Task: estimate the r²SCAN result for Zr<sub>3</sub>O in P6<sub>3</sub>22.
Answer: median-to-maximum ratio of the plasma frequencies along the three principal axes 0.56, flat-surface solar absorptance 45 %, visible light transmission (VLT) at 10 nm film thickness 20 %, quasi-static Q<sub>LSPR</sub> (−ε<sub>1</sub>/ε<sub>2</sub>) at 633 nm 0.00, R(633 nm) 52 % and difference in reflectivity between polarization directions at a wavelength of 633 nm 7 points

Q: What does r²SCAN give for NiPdTe in P4/nmm?
A: The median-to-maximum ratio of the plasma frequencies along the three principal axes is 1, the flat-surface solar absorptance is 41 %, the visible light transmission (VLT) at 10 nm film thickness is 40 %, the quasi-static Q<sub>LSPR</sub> (−ε<sub>1</sub>/ε<sub>2</sub>) at 633 nm is 0.31, the R(633 nm) is 51 % and the difference in reflectivity between polarization directions at a wavelength of 633 nm is 12 points.

Task: estimate the r²SCAN result for Ca<sub>3</sub>Ni<sub>4</sub>B<sub>4</sub>N<sub>3</sub> in I4/mmm.
Answer: median-to-maximum ratio of the plasma frequencies along the three principal axes 1, flat-surface solar absorptance 52 %, visible light transmission (VLT) at 10 nm film thickness 34 %, quasi-static Q<sub>LSPR</sub> (−ε<sub>1</sub>/ε<sub>2</sub>) at 633 nm 0.00, R(633 nm) 48 % and difference in reflectivity between polarization directions at a wavelength of 633 nm 6 points

Q: What does r²SCAN give for Co<sub>2</sub>Si<sub>3</sub> in P-4c2?
A: The median-to-maximum ratio of the plasma frequencies along the three principal axes is 1, the flat-surface solar absorptance is 50 %, the visible light transmission (VLT) at 10 nm film thickness is 28 %, the quasi-static Q<sub>LSPR</sub> (−ε<sub>1</sub>/ε<sub>2</sub>) at 633 nm is 0.00, the R(633 nm) is 47 % and the difference in reflectivity between polarization directions at a wavelength of 633 nm is 1 points.